crystal, symmetry, case, theory, remark, highest zone-center phonon frequency [cm⁻¹]
ordered Cu₃Sn₀.₅Ge₀.₅, "P6̄m2, #187", -, SevenNet-0 (machine-learned potential), without LO-TO splitting, 222
L12 Pt₃Ag, "Pm3̄m, #221", +1.6% uniaxial deformation along [001], r2SCAN, without LO-TO splitting, 198
Zr₄V₂C₃ (zirconium vanadium carbide), "P31m, #157", -, PBEsol, without LO-TO splitting, 640
titanium difluoride (TiF₂), "R3m, #160", -, rVV10, without LO-TO splitting, 548
Hg3ZnTe4, Amm2, at 2 GPa, PET-OMat-S (machine-learned potential), without LO-TO splitting, 165
Tl₂Ga₃P₃S₃, "Pm, #6", -, PBEsol, without LO-TO splitting, 385
In₂Ga₃NAs₄, "R3m, #160", -, PBEsol, without LO-TO splitting, 564
SrLa2Ga3, P4/mmm, -, PET-OMat-S (machine-learned potential), without LO-TO splitting, 124
intermetallic KGaSn, "P6₃/mmc, #194", -, BEEF-vdW, doubtful: the smearing may have much effect on the result; without LO-TO splitting, 189
B₄PAsSb₂, "Pmm2, #25", under 6 GPa, PBEsol, doubtful: the smearing may have much effect on the result; without LO-TO splitting, 725
YCd2PO6, R-3, -, HISS, without LO-TO splitting, 852
LaMo2Si2C, P4/mmm, +2.4% uniaxial strain along [110], PET-OMAD-S (machine-learned potential), without LO-TO splitting, 562
PbCdSe₂ (lead cadmium selenide), "R3m, #160", -, r²SCAN+rVV10, without LO-TO splitting, 198
ordered Cu₂HgSi₀.₅Ge₀.₅S₄, "Pm, #6", +1% uniaxial deformation along [100], PBEsol, without LO-TO splitting, 492
InB₂P₂Sb, "P3m1, #156", -, BEEF-vdW, without LO-TO splitting, 677
CsGeSb, "P3m1, #156", -, BEEF-vdW, without LO-TO splitting, 194